First-principles data

Crystal; Space group; Case; Functional; Mean atomic volume [Å^3/atom]
WCoPtNi; Pmmm; +0.8% biaxial strain in the (001) plane; DFT-PBEsol; 12.8